DFT results

HSE06 predicts that interstitial Cu at the Σ5 (001) twist grain boundary in diamond-cubic Si (charge 0, one solute atom per 1.48 nm²) (remark: not checked against measurements) has a min E_seg vs. interstitial solute in bulk Si (E_seg < 0: segregation favored) of -0.61 eV.